Simulation summary

Formula	Method	Calculated band gap [eV]
cubic cadmium stannate	HSE06@PBE	1.68